{"compound": "Nb3Si2", "space_group": "P4/mbm", "system": "Fe substituting for Nb (4-fold site), 16.7% Fe", "method": "DFT (r2SCAN)", "density of states within about 0.4 eV of the Fermi level [states/eV per atom]": 0.516, "spin polarisation near the Fermi level [%]": -6.23, "net spin moment of the cell [μB]": 3.374, "largest spin moment on one atom [μB]": 2.923}
{"compound": "AlGa2Ca", "space_group": "Pnma", "method": "DFT (PBEsol)", "density of states within about 0.4 eV of the Fermi level [states/eV per atom]": 0.304, "shear modulus (Hill average) [GPa]": 36.69, "Young's modulus (Hill average) [GPa]": 90.74, "Poisson's ratio (Hill average)": 0.237, "longitudinal speed of sound in a polycrystal [km/s]": 5.063, "transverse speed of sound in a polycrystal [km/s]": 2.974}
{"compound": "ZrTi2PdO", "space_group": "I4/mcm", "system": "neutral Zr-on-Pd antisite, 30-atom cell", "method": "DFT-LDA", "density of states within about 0.4 eV of the Fermi level [states/eV per atom]": 0.871}
{"compound": "Y4TeS3", "space_group": "Cmmm", "method": "DFT (r2SCAN)", "density of states within about 0.4 eV of the Fermi level [states/eV per atom]": 0.368}
{"compound": "Rh5Ti2Si", "space_group": "Pbam", "system": "tantalum-for-titanium substitution (TaTi), 25% Ta doping", "method": "MS-PBEl", "density of states within about 0.4 eV of the Fermi level [states/eV per atom]": 0.329}
{"compound": "face-centered cubic Ag", "method": "r2SCAN+SOC", "remark": "doubtful", "density of states within about 0.4 eV of the Fermi level [states/eV per atom]": 0.285}
{"compound": "Zr3Sc2N4", "space_group": "P-3m1", "method": "DFT (r2SCAN)", "density of states within about 0.4 eV of the Fermi level [states/eV per atom]": 0.337}
{"compound": "ScZn2", "space_group": "P63/mmc", "system": "Mg substituting for Zn (6-fold site), 1 in 24", "method": "optB88-vdW", "density of states within about 0.4 eV of the Fermi level [states/eV per atom]": 0.895}
{"compound": "Ge7C", "space_group": "R3m", "system": "under -1.6% of biaxial strain in the (111) plane", "method": "DFT (PBEsol)", "density of states within about 0.4 eV of the Fermi level [states/eV per atom]": 0.121}
{"compound": "La3CaTe4", "space_group": "Cmmm", "method": "vdW-DF3-opt1", "density of states within about 0.4 eV of the Fermi level [states/eV per atom]": 0.589}
{"compound": "Al2In2P3Sb", "space_group": "R3m", "system": "tin-for-antimony substitution (SnSb), sublattice concentration 1/4", "method": "DFT (PBEsol)", "density of states within about 0.4 eV of the Fermi level [states/eV per atom]": 0.111}
{"compound": "PtMoTi2", "space_group": "P4/mmm", "method": "r2SCAN+SOC", "density of states within about 0.4 eV of the Fermi level [states/eV per atom]": 0.669}
{"compound": "SrRh2Ga2", "space_group": "Cmme", "system": "Al substituting for Ga (4-fold site), 1 in 12", "method": "r2SCAN+D3(BJ)-ATM", "density of states within about 0.4 eV of the Fermi level [states/eV per atom]": 0.384}
{"compound": "In3AuBa", "space_group": "I4mm", "system": "neutral indium-site vacancy (VIn) (4-fold site), 25-atom simulation cell", "method": "hybrid DFT (HSE06)", "density of states within about 0.4 eV of the Fermi level [states/eV per atom]": 0.383}
{"compound": "ZnNiY2", "space_group": "Fm-3m", "method": "DFT (PBEsol)", "density of states within about 0.4 eV of the Fermi level [states/eV per atom]": 0.708}
{"compound": "MoWCr2C4", "space_group": "Pmm2", "method": "rVV10", "density of states within about 0.4 eV of the Fermi level [states/eV per atom]": 0.301}
{"compound": "Al2YLa", "space_group": "P4/mmm", "system": "cadmium-for-aluminum substitution (CdAl), sublattice concentration 1/16", "method": "r2SCAN+SOC", "density of states within about 0.4 eV of the Fermi level [states/eV per atom]": 0.480}
{"compound": "Ca4MgIn3", "space_group": "R-3m", "method": "DFT (r2SCAN)", "density of states within about 0.4 eV of the Fermi level [states/eV per atom]": 0.470, "shear modulus (Hill average) [GPa]": 22.77, "Young's modulus (Hill average) [GPa]": 56.20, "elastic constant C11 [GPa]": 77.54, "elastic constant C12 [GPa]": 19.35, "elastic constant C13 [GPa]": 8.83}
{"compound": "Sn3Ti2Se10", "space_group": "P-1", "method": "HSEsol", "density of states within about 0.4 eV of the Fermi level [states/eV per atom]": 0.231}
{"compound": "Pt4NiCu11", "space_group": "Fmmm", "system": "Au substituting for Cu (site 5 of 5), 1 in 22", "method": "DFT (r2SCAN)", "density of states within about 0.4 eV of the Fermi level [states/eV per atom]": 0.604}
{"compound": "SrCu2O3", "space_group": "Cmmm", "system": "Ce substituting for Sr, 1 in 6", "method": "OFR2", "density of states within about 0.4 eV of the Fermi level [states/eV per atom]": 0.396}
{"compound": "Cr3Si-type PtTa3", "system": "neutral oxygen interstitial (O_i), 32-atom simulation cell", "method": "DFT (PBEsol)", "density of states within about 0.4 eV of the Fermi level [states/eV per atom]": 0.856}
{"compound": "Y3O", "space_group": "P6_322", "system": "neutral carbon interstitial (C_i), 24-atom simulation cell", "method": "r2SCAN+D3(BJ)", "density of states within about 0.4 eV of the Fermi level [states/eV per atom]": 1.004}
{"compound": "TaHfCN", "space_group": "P3m1", "system": "silicon-for-carbon substitution (SiC), sublattice concentration 1/9", "method": "DFT (r2SCAN)", "density of states within about 0.4 eV of the Fermi level [states/eV per atom]": 0.206}